Calculated properties

C12H12Br2CdN2O2 (P-1), Br vacancy, reservoirs: phases into which the host would decompose | r²SCAN+rVV10 with HSE06 band edges (remark: further charges may be stable) | E_form at the VBM (q = +1): -1.23 eV
Mg2GeS4 (Pnma), Al on Ge's site, in the growth that favours it most | r²SCAN with HSE06 band edges | E_form at the VBM (q = +1): 1.02 eV | E_form at the VBM (q = 0): 1.08 eV | E_form at the VBM (q = -1): 1.82 eV
AgCuZnSnTe4 (I-4), Al replacing Zn, at the defect's most favorable μ limit | r²SCAN+rVV10 with HSE06 band edges | E_form at the VBM (q = +1): 0.19 eV | E_form at the VBM (q = 0): 0.62 eV
CuSCN (P63mc), Cu vacancy, in equilibrium with the phases into which the crystal would decompose | r²SCAN with HSE06 band edges (remark: further charges may be stable) | E_form at the VBM (q = -1): 0.80 eV
YAM (Y4Al2O9), Er replacing Y, 4e (0.02, 0.1, 0.31), under optimal growth conditions for forming this defect | r²SCAN with HSE06 band edges | E_form at the VBM (q = 0): 0.12 eV
β-Y2Si2O7 (C2/m), Pr on Y's site, in the growth that favours it most | r²SCAN with HSE06 band edges | E_form at the VBM (q = 0): 0.34 eV | E_form at the VBM (q = -1): 7.05 eV
Ba2CaTeO6 (Fm-3m), Ca vacancy, in the growth that favours it most | r²SCAN with HSE06 band edges | E_form at the VBM (q = -1): 3.66 eV | E_form at the VBM (q = -2): 4.83 eV
SrSiO3 (P-1), La replacing Sr, most favourable growth environment for this defect, position 2i, (x, y, z) = (0.24, 0.25, 1.0) | r²SCAN with HSE06 band edges (remark: further charges may be stable) | E_form at the VBM (q = +1): -4.11 eV